compound	symmetry	case	functional	remark	result
Ti4SiC2S	P-6m2	(11-20) surface, 7.7 Å film	HSEsol	-	calculated bandgap energy 0.00 eV
Cd₄ZnS₄Te	No. 119	-	r²SCAN+SOC	-	hole conductivity effective mass (directional harmonic mean) 0.335 m_0
Zr₂Se₃Te	-	neutral V_{Se} center (site 1 of 3) in a sheet, 36-atom cell	r2SCAN meta-GGA	doubtful	vacuum work function 4.77 eV
ScAgF4	P21/c	-	PET-MAD-S 1.6 (machine-learned potential)	-	heat of formation -3.23 eV per atom
La4InGa3	R-3m	(11-20) surface, 10.6 Å film	DFT (PBEsol)	doubtful: the cells may differ in a second way, such as a distortion that only some of them made, so their differences needn't come from the stated change	vacuum work function 2.88 eV
HfSn₂S₄Se₂	No. 12	-	DFT-LDA	doubtful: the gap is so narrow that the bands may be inverted	hole conductivity effective mass (directional harmonic mean) 0.305 m_0
RuPt₇Al₈	No. 221	-	PET-OMat-S (machine-learned potential)	-	G_H 34.97 GPa; Young's modulus (Voigt–Reuss–Hill average) 98.76 GPa; C11 197.6 GPa; C12 181.4 GPa; C44 81.78 GPa; largest normal-mode wavenumber at the simulation cell's Brillouin-zone center 350.4 cm⁻¹
rocksalt strontium polonide (001) surface	-	10.1 Å film	revTPSS	-	E_vac − E_CBM 2.56 eV
vanadyl molybdate (VMoO₅)	No. 8	-	MACE-MPA-0 (machine-learned potential)	-	G_H 42.88 GPa; Young's modulus (Voigt–Reuss–Hill average) 110.8 GPa; VRH Poisson's ratio 0.292; aggregate compressional wave velocity V_P 5.942 km/s; transverse acoustic velocity v_T in polycrystalline form 3.221 km/s; elastic-constant Debye temperature T_D 454.8 K
KSO4	P-1	-	mBJ	-	calculated bandgap energy 6.11 eV
Pb₂SeTe (100) surface	No. 141	15.7 Å film	HSE06 hybrid DFT	-	average distance from each atom to its closest neighbor 3.014 Å; film thickness (nucleus to nucleus) 12.88 Å; shortest interatomic distance d_min 2.922 Å
Ba2NiB2O6	C2/m	(010) surface, 7.9 Å film	rMS-RPBEl	-	E_vac − E_CBM 3.17 eV
tin sesquioxide (Sn₂O₃)	No. 12	nanosheet, 2 layers	HISS	-	CBM effective mass 0.48 m_0
ZrTaIr₂	No. 123	Au_{Ir} center, 1 in 16	AM05	-	DOS near E_F (about ±0.4 eV) 0.751 states/eV per atom
Y₂TiMnGa₂B	No. 8	-	r2SCAN meta-GGA	-	DOS near E_F (about ±0.4 eV) 0.561 states/eV per atom; near-E_F spin polarization 0.06 %; G_H 50.02 GPa; Young's modulus (Voigt–Reuss–Hill average) 124.6 GPa; largest local spin magnetic moment μ_spin 3.118 Bohr magnetons; formation energy referenced to the C2/m phases of Y₂Mn₂Ga₂B and Y₂Ti₂Ga₂B -105.6 meV/atom
LuAgTe₂ (101) surface	No. 113	7.7 Å film	HSE06 hybrid DFT	-	E_vac − E_CBM 3.60 eV
TlGeI₃	No. 62	neutral V_{Tl} center, 40-atom cell, from the pure elements	r2SCAN meta-GGA	-	defect formation energy 1.87 eV
PrTlTe₂ (112̄0) surface	No. 166	4.5 Å film	DFT (PBEsol)	-	ionization potential 4.41 eV
Sr₅Zn₆	No. 65	neutral V_{Zn} center (site 3 of 3), 33-atom cell	DFT (PBEsol)	-	DOS near E_F (about ±0.4 eV) 0.862 states/eV per atom
Cr4Al3	I4/mmm	Ga substituting for Al (next to 8 Al and 6 Cr), 1 in 15	DFT (PBEsol)	-	cell parameter a 2.955 Å; cell length c 20.12 Å; ⟨d⟩ from the doped site to its 14 NNs 2.767 Å; volume change per atom -0.047 %
Ru₄NiAl₅	No. 123	-	MACE-MPA-0 (machine-learned potential)	-	lowest ω_opt(Γ) (< 0 if imaginary) 77.06 cm⁻¹
In2Al3PAs4	I-4m2	neutral As interstitial, 30-atom cell	r2SCAN meta-GGA	-	calculated largest gap near E_F 0.772 eV; calculated energy gap between occupied and unoccupied states 0.000 eV
TiSnS2Se2	Imm2	Sb substituting for Ti, 1 in 6	r2SCAN meta-GGA	-	substitution energy 3.34 eV
Mg2CdZnO4	P3m1	N substituting for O (next to 1 Cd and 3 Zn), 1 in 16	HSE06 hybrid DFT	doubtful: it includes the strain energy of another functional's geometry	substitution energy 5.43 eV
Fe₃CoRh₄As₈	No. 8	-	DFT (PBEsol)	-	V/N 14.1 A^3/atom
BaScAuTe3	Cmcm	As substituting for Te (3-fold site), 1 in 18	r2SCAN meta-GGA	doubtful	substitution energy 0.99 eV
UIr₂Si₂	No. 139	Hf_{U} center, 1 in 6	DFT (PBEsol)	-	cell parameter a 3.983 Å; cell length c 9.958 Å; ⟨d⟩ from the doped site to its 16 NNs 3.101 Å; volume change per atom -0.777 %
Zr₄TeSe₃	No. 25	-	DFT (PBEsol)	-	transverse acoustic velocity v_T in polycrystalline form 3.168 km/s; elastic-constant Debye temperature T_D 383.8 K
potassium aurate (KAuO₂)	No. 63	(100) face, 8.7 Å film	r2SCAN meta-GGA	-	ionization potential 3.82 eV
Ta4FeCu	P4/mcc	Al substituting for Fe, 1 in 4	WC	doubtful: it includes the strain energy of another functional's geometry	substitution energy 0.05 eV
YAgIn₅	No. 123	Zn_{In} center (12-fold site), 1 in 20	DFT (PBEsol)	-	substitution energy 0.19 eV
KMnSbCl6	P312	neutral K interstitial, 27-atom cell	DFT (PBEsol)	-	total spin moment per cell 14 Bohr magnetons; largest local spin magnetic moment μ_spin 4.372 Bohr magnetons